A Li-for-Ga substitution paired with a Be-for-Ga substitution in beta-Ga2O3 [C2/m, no. 12] (charge 0, spin 1/2, on the Ga site with 4 O at a mean 1.84 Å and the Ga site with 4 O at a mean 1.84 Å, about C1 symmetry, nucleus: O with 1 Be at 1.65 Å and 2 Ga at 1.86 to 2.06 Å, 2.32 Å from the atom with the most spin) was studied in DD-PBE0 on HSE06 geometries, where its isotropic ¹⁷O hyperfine coupling a equals -68.4 MHz, its axial ¹⁷O hyperfine coupling b (A∥ = a + 2b) equals -52.6 MHz, its quadrupole coupling eQVzz/h of ¹⁷O equals 1.49 MHz and its net spin on the atom (in its Voronoi cell) equals 0.310 electrons.
Within HSE, an In-for-Hf substitution paired with a C-for-O substitution in monoclinic HfO2 [P21/c, no. 14] (charge 0, spin 1/2, on the O site with 3 Hf at a mean 2.08 Å, about C1 symmetry, nucleus: O with 1 C at 1.45 Å and 2 Hf at 2.13 to 2.15 Å, 1.45 Å from the atom with the most spin) is found to have an isotropic ¹⁷O hyperfine coupling a of -7.43 MHz, an axial ¹⁷O hyperfine coupling b (A∥ = a + 2b) of -11.7 MHz, a quadrupole coupling eQVzz/h of ¹⁷O of -8.10 MHz, a field-gradient asymmetry η of 0.81, a net spin on the atom (in its Voronoi cell) of 0.069 electrons and a net s spin on the atom (in its PAW sphere) of 0.001 electrons.
Within r2SCAN on HSE06 geometries, Ga on Al's site next to a vacancy of Al in alpha-Al2O3 [R-3c] (charge 0, spin 3/2, about C1 symmetry, nucleus: O with 4 Al at 1.86 to 2.07 Å, 4.82 Å from the atom with the most spin) (remark: a state with opposed spins is lower; the ground state is unsure; in a test radical the isotropic part was over 25% off the all-electron value) is found to have an isotropic ¹⁷O hyperfine coupling a of -12.6 MHz and an axial ¹⁷O hyperfine coupling b (A∥ = a + 2b) of -8.37 MHz.
Within PBEsol on HSE06 geometries, an Os-for-Zr substitution in baddeleyite (O2Zr) (charge +1, spin 3/2, about C1 symmetry, nucleus: O with 1 Os at 1.90 Å and 2 Zr at 2.12 to 2.23 Å, 1.9 Å from the atom with the most spin) is found to have an isotropic ¹⁷O hyperfine coupling a of -2.78 MHz, an axial ¹⁷O hyperfine coupling b (A∥ = a + 2b) of 5.24 MHz, a quadrupole coupling eQVzz/h of ¹⁷O of -3.59 MHz and a net spin on the atom (in its Voronoi cell) of 0.209 electrons.